Computed values

Crystal	Theory	Remark	Result
gas-phase reaction SiI3OC(CH3)(CHC(CH3)(O)) → CH3C(O)CHCCH2 + SiI3OH	ωB97M-V//PBE0-D3(BJ)	not checked against measurements	reaction enthalpy ΔrH at T = 298 K 134.6 kJ/mol
the gas-phase ligand exchange MoOF4 + SiH2Cl2 → MoOClF3 + SiH2ClF	PBE0-D3(BJ)//ωB97X-D3(BJ)	not checked against measurements	enthalpy change of the reaction at 298 K -23.8 kJ/mol
gas-phase reaction SiMe3(OEt) + NH3 → SiMe3(NH2) + EtOH	r2SCAN-D4//PBE0-D3(BJ)	not checked against measurements	reaction enthalpy ΔHr at T = 298 K 52.8 kJ/mol
gas-phase reaction Ta(OMe)5 + SiH4 → TaH(OMe)4 + SiH3(OMe)	ωB97M-V//PBE0-D3(BJ)	not checked against measurements	reaction enthalpy ΔHr at T = 298 K 43.7 kJ/mol; Gibbs free energy of reaction at 298 K and 1 bar 35 kJ/mol; Gibbs free energy of reaction at 500 K and 1 bar 29 kJ/mol; Gibbs free energy of reaction at 700 K and 1 bar 24 kJ/mol